| crystal | case | theory | remark | ΔE‡ from the separately adsorbed reactants [eV] |
|---|---|---|---|---|
| reaction IrCp(CO)2* + O* → Ir(cyclo[CCHCHCHCH])(CO)2* + OH* on Ir(100) | - | r2SCAN+rVV10//rev-vdW-DF2 | the same calculation in rev-vdW-DF2 missed its lab check; an adsorbate's ring lies on the surface, and has nearly left its metal | 1.35 |
| reaction Ru(CH2CHCHCH2)(PhEt)* + O* → Ru(CH2CHCCH2)(PhEt)* + OH* on Ru(10-15) precovered with 5.9 O per nm² | 1.69 nm² cell, PhEt: ethylbenzene | r2SCAN+rVV10//rev-vdW-DF2 | the same calculation in rev-vdW-DF2 missed its lab check on clean surfaces' barriers; the layer rearranges into a higher form than its reference, and a lower one may exist; the search may have missed a lower arrangement of the layer | 1.73 |
| reaction Rh(hfac)(CO)2* + O* → Rh(CO)2* + CF3C(O)2CHC(CF3)O* on Rh(100) | hfac: hexafluoroacetylacetonate | RPBE//rev-vdW-DF2 | only an estimate, as no saddle converged | 0.91 |
| reaction Zr(CH3CH(CH2)CH3)CpCl2* + H* → ZrCpCl2* + CH3CH(CH3)CH3* on Al-terminated D023-ZrAl3(110) | - | rev-vdW-DF2 | this method missed its lab check | 0.66 |